DFT results

PBEsol predicts that the band of the O-H stretch of weakly hydrogen-bonded OH bonded to Hf (one mode per cell) at the reacting site after the step O-Hf(C5H5)(NMe2)(OH)* + H2O → O-Hf(C5H5)(OH)2* + HNMe2 (earlier: HfCp(NMe2)3 binds at O-H and loses NMe2 as HNMe2, then H2O replaces the grafted group's NMe2 with OH, releasing HNMe2) on Q³ α-cristobalite SiO₂(101) surface (4.9 SiOH nm⁻²) (simulation cell of 1.6 nm²) (remark: such values missed their lab check in r2SCAN+rVV10; the product may have lower forms) has a harmonic wavenumber of 3512 cm-1.